Computed values

Task: estimate the HSE12s+SOC result for Nb$_{4}$Co$_{3}$Rh (Fmm2, No. 42) (remark: doubtful: it includes the strain energy of another functional's geometry).
Answer: energy of mixing ΔE$_{mix}$ (reference states: NbRh and NbCo, both in space group Pmma) 29.78 meV atom⁻¹